DFT results

rhombohedral Mn<sub>2</sub>Co<sub>8</sub>Ir<sub>10</sub>B [R3m] / DFT-r2SCAN / bulk modulus B 253 GPa
rhombohedral W<sub>2</sub>O<sub>3</sub>(BO<sub>3</sub>)<sub>2</sub> [R-3c] / DFT-r2SCAN / volume per atom 12.0 A^3/atom